Computed values

| compound | case | theory | remark | initial-state Bader charge of C (no core hole) [e] | final-state Bader charge of C, including the core-hole charge [e] | change in adsorbate Bader electron population from the ground state to the core-hole state (overestimates electron transfer) |
|---|---|---|---|---|---|---|
| Ru(0001)-p(2×2)-O (θ = 1/4, hcp sites) | C atom (in C11H13Hf; bonded to 3 H and Hf) of reacted HfCp2Me2 (split into C11H13Hf (on O) and CH3 (on Ru)), coverage 0.99 per nm² | r2SCAN on r2SCAN+rVV10 geometries | other products may be lower | -0.47 | -1.24 | 0.45 |